DFT results

At the r2SCAN level, SrNb5O8 (space group P4/m) shows an average phonon frequency of the Sr atoms of 78 cm⁻¹, an average phonon frequency of the Nb atoms of 230 cm⁻¹ and an average phonon frequency of the O atoms of 427 cm⁻¹.

At the r²SCAN+rVV10 level, In₂BiSe₄ (space group P4/nnc, #126) shows an average phonon frequency of the Bi atoms of 73 cm⁻¹, an average phonon frequency of the In atoms of 123 cm⁻¹ and an average phonon frequency of the Se atoms of 136 cm⁻¹.

At the r²SCAN+rVV10 level, CuK₅PoO₂ (space group P4/mmm, #123) shows an average phonon frequency of the K atoms of 116 cm⁻¹, an average phonon frequency of the Cu atoms of 176 cm⁻¹, an average phonon frequency of the Po atoms of 56 cm⁻¹ and an average phonon frequency of the O atoms of 333 cm⁻¹.

At the r²SCAN+rVV10 level, AgHg2BSe4 (space group I-4) shows an average phonon frequency of the Ag atoms of 80 cm⁻¹, an average phonon frequency of the Hg atoms of 55 cm⁻¹, an average phonon frequency of the B atoms of 504 cm⁻¹ and an average phonon frequency of the Se atoms of 159 cm⁻¹.

According to r2SCAN, SnGd₂S₅ (space group Pbam, #55) has a first moment of the normalized phonon density of states of 191 cm⁻¹, a Debye temperature from the mean phonon frequency of 366 K, a maximum phonon gap of 0 cm⁻¹, a zero-point energy (ZPE) of 35.4 meV/atom and a specific isochoric heat capacity cv at T = 298 K of 0.310 J/(g K).

At the r²SCAN+U level, DyCrO4 (space group I4122) shows an average phonon frequency of the Dy atoms of 132 cm⁻¹, an average phonon frequency of the Cr atoms of 404 cm⁻¹ and an average phonon frequency of the O atoms of 424 cm⁻¹.

At the r²SCAN+U level, BiMgCo3O8 (space group R-3m) shows an average phonon frequency of the Bi atoms of 138 cm⁻¹, an average phonon frequency of the Mg atoms of 326 cm⁻¹, an average phonon frequency of the Co atoms of 360 cm⁻¹ and an average phonon frequency of the O atoms of 498 cm⁻¹.

According to r2SCAN, D019 InTi₃ (space group P6₃/mmc, #194) has an average phonon frequency of the Ti atoms of 197 cm⁻¹ and an average phonon frequency of the In atoms of 140 cm⁻¹.

According to r2SCAN, D019 GaMn₃ has an average phonon frequency of the Mn atoms of 169 cm⁻¹ and an average phonon frequency of the Ga atoms of 156 cm⁻¹.

According to r²SCAN+rVV10, orthorhombic PdSe₂ has an average phonon frequency of the Pd atoms of 141 cm⁻¹ and an average phonon frequency of the Se atoms of 167 cm⁻¹.

At the r2SCAN level, ZnH₂Se₂O₈ (space group P2₁/c, #14) shows an average phonon frequency of the Zn atoms of 162 cm⁻¹, an average phonon frequency of the H atoms of 1595 cm⁻¹, an average phonon frequency of the Se atoms of 331 cm⁻¹ and an average phonon frequency of the O atoms of 448 cm⁻¹.

According to r2SCAN, Co₅V₄Sb₅ (space group I4̄, #82) has an average phonon frequency of the V atoms of 241 cm⁻¹, an average phonon frequency of the Co atoms of 242 cm⁻¹ and an average phonon frequency of the Sb atoms of 160 cm⁻¹.

According to r2SCAN, AuLiS (space group Fddd, #70) has an average phonon frequency of the Li atoms of 256 cm⁻¹, an average phonon frequency of the Au atoms of 70 cm⁻¹ and an average phonon frequency of the S atoms of 256 cm⁻¹.

According to r2SCAN, scheelite-type CrCaO₄ has an average phonon frequency of the Ca atoms of 186 cm⁻¹, an average phonon frequency of the Cr atoms of 444 cm⁻¹ and an average phonon frequency of the O atoms of 444 cm⁻¹.

At the r²SCAN+U level, ZrNiF₆ (space group R3̄, #148) shows an average phonon frequency of the Ni atoms of 237 cm⁻¹, an average phonon frequency of the Zr atoms of 244 cm⁻¹ and an average phonon frequency of the F atoms of 290 cm⁻¹.

At the r²SCAN+U level, SrMnS₂O₈ (space group R3̄, #148) shows an average phonon frequency of the Sr atoms of 101 cm⁻¹, an average phonon frequency of the Mn atoms of 178 cm⁻¹, an average phonon frequency of the S atoms of 687 cm⁻¹ and an average phonon frequency of the O atoms of 507 cm⁻¹.

According to r²SCAN+rVV10, Bi₂Ba₂O₂Se₃ (space group C2/m, #12) has an average phonon frequency of the Ba atoms of 98 cm⁻¹, an average phonon frequency of the Bi atoms of 86 cm⁻¹, an average phonon frequency of the O atoms of 357 cm⁻¹ and an average phonon frequency of the Se atoms of 111 cm⁻¹.

At the r2SCAN level, TaAs (space group I41md) shows an average phonon frequency of the Ta atoms of 146 cm⁻¹ and an average phonon frequency of the As atoms of 224 cm⁻¹.

According to r2SCAN, GaBa₂SbO₆ (space group Fm3̄m, #225) has an average phonon frequency of the Ba atoms of 126 cm⁻¹, an average phonon frequency of the Ga atoms of 199 cm⁻¹, an average phonon frequency of the Sb atoms of 242 cm⁻¹ and an average phonon frequency of the O atoms of 387 cm⁻¹.

According to r2SCAN, Cr₉Sr₆O₂S₂₂ (space group R3̄, #148) has an average phonon frequency of the Sr atoms of 93 cm⁻¹, an average phonon frequency of the Cr atoms of 224 cm⁻¹, an average phonon frequency of the O atoms of 368 cm⁻¹ and an average phonon frequency of the S atoms of 233 cm⁻¹.

At the r²SCAN+U level, Ba4NiSbO8 (space group Cmmm) shows an average phonon frequency of the Ba atoms of 112 cm⁻¹, an average phonon frequency of the Ni atoms of 244 cm⁻¹, an average phonon frequency of the Sb atoms of 239 cm⁻¹ and an average phonon frequency of the O atoms of 359 cm⁻¹.

At the r²SCAN+rVV10 level, Cs3SbO3 (space group P213) shows an average phonon frequency of the Cs atoms of 69 cm⁻¹, an average phonon frequency of the Sb atoms of 161 cm⁻¹ and an average phonon frequency of the O atoms of 328 cm⁻¹.

According to r2SCAN, beta-Li₃AsO₄ has an average phonon frequency of the Li atoms of 427 cm⁻¹, an average phonon frequency of the As atoms of 329 cm⁻¹ and an average phonon frequency of the O atoms of 468 cm⁻¹.

According to r2SCAN, Al₂CuO₄ (space group Cm, #8) has an average phonon frequency of the Cu atoms of 194 cm⁻¹, an average phonon frequency of the Al atoms of 418 cm⁻¹ and an average phonon frequency of the O atoms of 493 cm⁻¹.

According to r2SCAN, GaAgSeS (space group I2₁2₁2₁, #24) has an average phonon frequency of the Ag atoms of 70 cm⁻¹, an average phonon frequency of the Ga atoms of 176 cm⁻¹, an average phonon frequency of the Se atoms of 156 cm⁻¹ and an average phonon frequency of the S atoms of 257 cm⁻¹.

At the r2SCAN level, AgRuP₂O₈ (space group C2/m, #12) shows a first moment of the normalized phonon density of states of 464 cm⁻¹, a Debye temperature from the mean phonon frequency of 890 K, a maximum phonon gap of 164 cm⁻¹, a zero-point energy (ZPE) of 86.3 meV/atom and a specific isochoric heat capacity cv at T = 298 K of 0.503 J/(g K).

At the r2SCAN level, Mg₁₂Nd (space group I4/mmm, #139) shows an average phonon frequency of the Nd atoms of 75 cm⁻¹ and an average phonon frequency of the Mg atoms of 187 cm⁻¹.

At the r²SCAN+U level, WTi₂O₆ (space group C2/m, #12) shows an average phonon frequency of the Ti atoms of 292 cm⁻¹, an average phonon frequency of the W atoms of 166 cm⁻¹ and an average phonon frequency of the O atoms of 441 cm⁻¹.

At the r²SCAN+U level, Fe₂BP₃O₁₂ (space group P6₃/m, #176) shows an average phonon frequency of the Fe atoms of 251 cm⁻¹, an average phonon frequency of the B atoms of 928 cm⁻¹, an average phonon frequency of the P atoms of 643 cm⁻¹ and an average phonon frequency of the O atoms of 531 cm⁻¹.

According to r2SCAN, DyAsSe (space group Pnma, #62) has a first moment of the normalized phonon density of states of 136 cm⁻¹, a Debye temperature from the mean phonon frequency of 261 K, a maximum phonon gap of 0 cm⁻¹, a zero-point energy (ZPE) of 25.3 meV/atom and a specific isochoric heat capacity cv at T = 298 K of 0.227 J/(g K).

At the r2SCAN level, La₂CN₃Cl (space group Cmmm, #65) shows an average phonon frequency of the La atoms of 133 cm⁻¹, an average phonon frequency of the C atoms of 851 cm⁻¹, an average phonon frequency of the N atoms of 516 cm⁻¹ and an average phonon frequency of the Cl atoms of 128 cm⁻¹.

According to r2SCAN, Ga₄MgO₇ (space group C2/c, #15) has an average phonon frequency of the Mg atoms of 324 cm⁻¹, an average phonon frequency of the Ga atoms of 251 cm⁻¹ and an average phonon frequency of the O atoms of 481 cm⁻¹.